First-principles data

At the r2SCAN, against HSE06's band edges level, Cr on Ga's site in GaAl3N4 [Pm] shows an E_C − E_D of 2.16 eV, an acceptor level above the VBM of 3.92 eV, a distance of the deepest charge transition level from the closer band edge of 2.16 eV, a photon energy ħω_max at the maximum of the defect emission band of 2.04 eV and a classical barrier for nonradiative carrier capture of 1.43 eV. According to r2SCAN, against HSE06's band edges, In on Pb's site in Pb2MgO5 [Cmcm] has an E_C − E_D of 0.68 eV, a distance of the deepest charge transition level from the closer band edge of 0.68 eV and a depth of the impurity acceptor level above the top of the valence band of 0.97 eV. According to r2SCAN, against HSE06's band edges, a Mg_i center in BiYO3 [R3c] has an E_C − E_D of 1.49 eV and a distance of the deepest charge transition level from the closer band edge of 1.49 eV. At the r2SCAN+rVV10, against HSE06's band edges level, a Si_As center in SnMgAsP [I2_12_12_1] shows an E_C − E_D of 1.55 eV, an acceptor level above the VBM of 0.75 eV and a distance of the deepest charge transition level from the closer band edge of 0.75 eV. According to r2SCAN, against HSE06's band edges, a Ni_Ga center in hexagonal Ga2S3 [P6_1] has an E_C − E_D of 2.85 eV, an acceptor level above the VBM of 0.87 eV and a distance of the deepest charge transition level from the closer band edge of 0.87 eV. At the r2SCAN, against HSE06's band edges level, a Pt_Ag center in Cu3Ag3P2S8 [P1] shows an E_C − E_D of 1.75 eV, an acceptor level above the VBM of 1.35 eV and a distance of the deepest charge transition level from the closer band edge of 0.98 eV. According to r2SCAN, against HSE06's band edges, a Ni_Cu center in CuGeON [Pmc2_1] has an E_C − E_D of 2.11 eV, a distance of the deepest charge transition level from the closer band edge of 0.44 eV and a depth of the impurity acceptor level above the top of the valence band of 1.87 eV. At the r2SCAN, against HSE06's band edges level, an O_i center in orthorhombic GaLaO3 shows an E_C − E_D of 4.85 eV, an acceptor level above the VBM of 3.04 eV and a distance of the deepest charge transition level from the closer band edge of 2.38 eV. At the r2SCAN+rVV10, against HSE06's band edges level, interstitial S in InAsS3 [Cmc21] shows an E_C − E_D of 1.12 eV, an acceptor level above the VBM of 1.22 eV and a distance of the deepest charge transition level from the closer band edge of 0.38 eV. At the r2SCAN, against HSE06's band edges level, a H_i center in Pt4SrAs6 [C2/c] shows an E_C − E_D of 0.05 eV, a distance of the deepest charge transition level from the closer band edge of 0.05 eV and a formation energy of H_i⁺ at the VBM of 1.13 eV. At the r2SCAN, against HSE06's band edges level, N on O's site in GeSiO4 [P3121] shows an E_C − E_D of 5.12 eV, a depth of the deepest nitrogen defect level of 2.92 eV and an acceptor level above the VBM of 3.58 eV. According to r2SCAN, against HSE06's band edges, interstitial Cu in ZnHfN2 [P3m1] has an E_C − E_D of 0.28 eV, an acceptor level above the VBM of 3.18 eV and a distance of the deepest charge transition level from the closer band edge of 0.28 eV.